Task: estimate the HSE06 hybrid DFT result for a (11-20)-oriented surface of ruthenium oxide RuO3 [P6_322, No. 182] (slab thickness = 9.4 Å).
Answer: density of states within about 0.2 eV of the Fermi level 0.293 states/eV per atom

Q: What does r2SCAN meta-GGA give for CdBeSi2P4 [I-4, No. 82]?
A: The bulk modulus is 91 GPa.